DFT results

[PBEsol] MnZn6Ga6 (C2/m, no. 12): density of states within about 0.4 eV of the Fermi level = 0.428 states/eV per atom, spin polarisation near the Fermi level = -24.66 %, largest spin moment on one atom = 2.236 μB